Computed values

Crystal  Symmetry  System  Method  Remark  Result
chalcopyrite CuBSe2  I-42d  fluorine substituting for selenium  HSE06 hybrid DFT  -  E(-/+) - E_VBM 1.08 eV; E_CBM - E(-/+) 1.31 eV; E(2-/-) - E_VBM 2.22 eV; E_CBM - E(2-/-) 0.17 eV
columbite-type stannic oxide  -  tin-site vacancy  r2SCAN with HSE06 band edges  -  E(3+/4+) - E_VBM 0.51 eV; E_CBM - E(3+/4+) 2.62 eV; E_CBM - E(4-/3-) 0.20 eV
wurtzite zinc(II) oxide  P63mc  chlorine substituting for oxygen  HSE06 hybrid DFT  further charges may be stable  E(0/+) - E_VBM 2.49 eV
CuNbO3  P21/c  fluorine substituting for oxygen, site 4e at 0.25 0.62 0.01  r2SCAN with HSE06 band edges  further charges may be stable  E(0/+) - E_VBM 1.81 eV